Q: What does B2GP-PLYP-D3(BJ)//ωB97X-D3(BJ) give for the process e⁻ + NbCl4(NCO) → NbCl4⁻ + NCO (DEA, gas phase) (remark: not checked against measurements)?
A: The thermochemical threshold at 0 K is 0.94 eV.

Q: What does ωB97M-V//ωB97X-D3(BJ) give for the gas-phase ion-pair dissociation e⁻ + PbF2 → PbF⁺ + F⁻ + e⁻ (remark: not checked against measurements)?
A: The thermochemical threshold at 0 K is 8.61 eV.

Task: estimate the PBE0-D3(BJ)//ωB97X-D3(BJ) result for the RhCl2⁺ + Br + 2e⁻ channel in electron ionization of gaseous RhCl2Br (remark: not checked against measurements; a ground state's spin is unsure).
Answer: thermochemical threshold at 0 K 11.58 eV

Task: estimate the r2SCAN-D4//ωB97X-D3(BJ) result for F atom elimination from TaFCl2 upon gas-phase electron capture to leave the TaCl2⁻ anion (remark: not checked against measurements; a ground state's spin is unsure).
Answer: thermochemical threshold at 0 K 5.28 eV

Task: estimate the PBE0-D3(BJ)//ωB97X-D3(BJ) result for the gas-phase ion-pair formation e⁻ + Mg(OMe)2 → Mg(OMe)⁺ + OCH3⁻ + e⁻ (remark: not checked against measurements).
Answer: thermochemical threshold at 0 K 9.87 eV

Q: What does ωB97M-V//ωB97X-D3(BJ) give for the gas-phase dissociative electron attachment e⁻ + nHexNH2 → CH3CH2CH2CH2CH2CHNH2 + H⁻ (parent molecule: hexylamine) (remark: not checked against measurements)?
A: The thermochemical threshold at 0 K is 3.10 eV.

Q: What does ωB97M-V//ωB97X-D3(BJ) give for Cl atom elimination from OsCl4 upon gas-phase electron capture to leave the OsCl3⁻ anion (remark: not checked against measurements; a ground state's spin is unsure)?
A: The thermochemical threshold at 0 K is -0.40 eV.

Task: estimate the ωB97M-V//ωB97X-D3(BJ) result for the gas-phase dissociative ionization e⁻ + Co(CO)(NO)(CNMe) → Co(CO)(CNMe)⁺ + NO + 2 e⁻ (CNMe: methyl isocyanide) (remark: not checked against measurements; spin-contaminated).
Answer: thermochemical threshold at 0 K 7.16 eV